At the r²SCAN level, hexagonal palladium silicide (No. 189) (Fe₂P-type crystal, [101̄0] tensile test, cell otherwise free to relax) (remark: past the first instability in r2SCAN) shows an interatomic distance of the most elongated Pd-Si neighbor pair at 5% strain in tension of 2.476 angstrom, an interatomic distance of the most elongated Pd-Si neighbor pair at 7.5% strain in tension of 2.516 angstrom, an interatomic distance of the most elongated Pd-Si neighbor pair at 10% strain in tension of 2.559 angstrom, an interatomic distance of the most elongated Pd-Si neighbor pair at 12.5% strain in tension of 2.620 angstrom, an interatomic distance of the most elongated Pd-Si neighbor pair at 15% strain in tension of 2.692 angstrom and an interatomic distance of the most elongated Pd-Si neighbor pair at 17.5% strain in tension of 2.777 angstrom.